bare Ru(0001), reaction HfCp2Cl2 → Hf(C5H5)2Cl* + Cl* (HfCp2Cl2 = dichlorobis(cyclopentadienyl)hafnium) at a full inhibitor layer of bis(dimethylamino)dimethylsilane (bound by SiMe2(NMe2)2 → SiC6H17N2* + ½ H2; 1.9 per nm²), 1.57 nm² cell, gas at 10 Pa by transition-state theory on r²SCAN+rVV10 (remark: not checked against measurements; an unconfirmed saddle; its electronic state is in doubt; the inhibitors move aside, over an unknown barrier; with estimated vibrations) => log10 of the prefactor of the reaction from the adsorbed state in s⁻¹ (250 °C) 11.6, log10 of the rate constant of the reaction from the adsorbed state in s⁻¹ (250 °C) 2.7
gaseous RuH⁺, quintet, cation of: ruthenium monohydride by ωB97M-V//ωB97X-D3(BJ) (remark: the singlet is spin-contaminated, so the true gap may differ much; a ground state's spin is unsure) => electronic energy of the singlet relative to the quintet 0.23 eV
gaseous Rh(CH2CHCH2)2(SiHCl2) by ωB97X-D3(BJ) => dipole moment 4.41 D
antipolar Pbca polymorph of HfO2 co-substituted with gadolinium (6.25% of metal sites) and silicon (3.12% of metal sites) and compensated by oxygen vacancies (1.56% of oxygen sites), no applied stress, one SQS realization with cell contents Hf29Gd2SiO63 by r²SCAN+rVV10 (remark: not checked against measurements) => energy relative to the polar Pca21 phase -11.4 meV per formula unit
HfO2:Te (6.25 cat%) in the monoclinic P21/c phase, no applied stress, one SQS realization with cell contents Hf30Te2O64 by r²SCAN+rVV10 (remark: not checked against measurements) => Hill bulk modulus 202 GPa, Hill shear modulus 99 GPa
Si(001)-2×1 with all other surface sites capped by H, band of the umbrella of SiH3 bonded to Ge (mixed with the umbrella of SiH3 bonded to Si; one mode per cell) at the reacting site after the step Si2H6(g) → SiH3* + SiH3* (at neighbouring atoms of two dimers in one row (bare Si and bare Ge)), lateral cell size 2.4 nm² by DFT-PBEsol (remark: not checked against measurements; the product may have lower forms; rough, from few k-points) => infrared intensity (per cell, summed over both in-plane directions) 6.7 km/mol
one Fe atom on free-standing monolayer 1H-TaS2 with one Ta vacancy by RPBE on rev-vdW-DF2 geometries (remark: the same calculation in r2SCAN+rVV10 missed its lab check) => binding energy (at its deepest site, against the free atom, positive if bound) 7.94 eV, energy relative to an adatom on the pristine sheet (at its deepest site) -4.39 eV
alpha-BiLi, structure optimized with r2SCAN by r²SCAN + SOC + Boltzmann transport with a constant mean free path (remark: the same calculation in r2SCAN missed its lab check; a component's sign depends on the scattering that is assumed; so anisotropic that a polycrystal's value can lie far from the mean) => ordinary weak-field Hall coefficient at 295 K (negative if electron-like) (field along a) 0.792 ×10⁻¹⁰ m³/C, ordinary weak-field Hall coefficient at 295 K (negative if electron-like) (field along c) -0.825 ×10⁻¹⁰ m³/C, ordinary weak-field Hall coefficient at 295 K (negative if electron-like) (averaged over directions) 0.253 ×10⁻¹⁰ m³/C
4H-SiC in P6_3mc, Os-on-Si substitution, h configuration on the Si sublattice, M(q = 0) = 0 μ_B, M(q = -1) = 1 μ_B by DD-r²SCAN => transition level above valence band (0/-1) 2.97 eV, transition level below conduction band (0/-1) 0.54 eV
V_O near the a-HfO2/a-InGaZnO4 interface, d = 5.6 Å from interface 2 into a-HfO2, local coordination 3 × Hf, EF = EV (a-InGaZnO4), μ ref. O2 molecule by HISS (remark: one site in one model; the defect moves or rebonds away from this site; a lower structure may be missing; not checked against measurements) => formation energy (charge +2) -4.34 eV
cubic BN, In–vacancy pair moving on the B sublattice, path: the lowest for long-range travel, charge -3 by hybrid DFT (HSE06) (remark: not checked against measurements) => migration barrier 3.44 eV
ZrAl3 in Pm-3m, random distribution of Al on the Zr sublattice, defect-to-lattice-site ratio 5.8:100, corresponding to 23% of the zirconium positions by LDA on PBEsol geometries => density of states at the Fermi level 0.37 states/(eV atom)
2H-WS2 in P63/mmc, Mg on W's site by r²SCAN+rVV10 (remark: the spin is unsure) => unpaired electrons (charge 0) 2, local moment on the Mg atom (charge 0, in its PAW sphere) 0.00 μB
HfZrO4 in Pc, vacancy of O, polar orthorhombic phase, Hf and Zr in alternate (001) planes, charge +1, spin 1/2, on the O site with 1 Hf and 2 Zr at a mean 2.11 Å, about C1 symmetry, nucleus: Zr with 6 O at 2.10 to 2.22 Å, with the most spin by r²SCAN on HSE06 geometries (remark: the isotropic part lacks core polarization; in a test radical the isotropic part was over 25% off the all-electron value) => axial ⁹¹Zr hyperfine coupling b (A∥ = a + 2b) -14.5 MHz
gas-phase dissociation Si(NMe2)2(NEtMe) → Si(NMe2)(NEtMe) + NMe2 by ωB97M-V//ωB97X-D3(BJ) (remark: not checked against measurements) => bond dissociation energy at 0 K 1.87 eV
amorphous phase of In-Ga-Zn-O with 1:3:2 cation stoichiometry, In atom (bonded to 6 O; 3.90 Å from the defect) at an O vacancy holding one H (charge -1; as H on metal; the missing O was bonded to 1 In, 1 Ga and 2 Zn; nearest metals Ga at 1.5 Å, Zn at 1.9 Å, Zn at 2.6 Å, In at 2.7 Å and Ga at 3.6 Å) by DFT (r2SCAN) (remark: such values missed their lab check, which had only other elements; a learned potential made the glass; it may ionize in a larger cell; metals trap two of the electrons, and in HSE06 such forms are almost never as stable as charge +1) => quadrupole coupling C_Q of ¹¹⁵In 252 MHz, field-gradient asymmetry η 0.77